Formula & Space group & Case & Method & Result \\
\hline
Pt2GeSi & P21/m, No. 11 & +2.25% shear, axes [010] and [001] & DFT-PBE & average nearest-neighbor distance ⟨dNN⟩ 2.455 Å; shortest Ge–neighbor distance in the first coordination shell 2.540 Å; d_max from Ge to its first coordination shell 3.044 Å \\
Ge9Sn2Si & Cm, No. 8 & uniaxial [001] strain of +1.5%, laterally clamped & DFT (LDA) & average nearest-neighbor distance ⟨dNN⟩ 2.452 Å; shortest Sn–neighbor distance in the first coordination shell 2.584 Å; d_max from Sn to its first coordination shell 2.616 Å \\
Nb2Se3S & - & sheet, under an in-plane biaxial strain of +1.5% & DFT-PBEsol & average nearest-neighbor distance ⟨dNN⟩ 2.524 Å; distance between the outermost atomic planes 3.366 Å; shortest Se–neighbor distance in the first coordination shell 2.593 Å; d_max from Se to its first coordination shell 2.618 Å \\
PbMoO3 & Pm-3m & on the lattice of PbBiO3 & DFT-PBEsol & average nearest-neighbor distance ⟨dNN⟩ 2.336 Å; average of the 6 shortest interatomic distances from the Mo site 2.157 Å \\